Simulation summary

Formula, Functional, Work of separation (WoS) [J/m²], Metal–substrate work of adhesion Wa (not exceeding 2σ_metal) [J/m²], Equilibrium wetting angle θeq [°], Film–substrate separation [Å]
Mo(110) coating on Ta-terminated TaN(10−11) (tungsten carbide type), r2SCAN+rVV10, 4.51, 4.51, 70.2, 2.36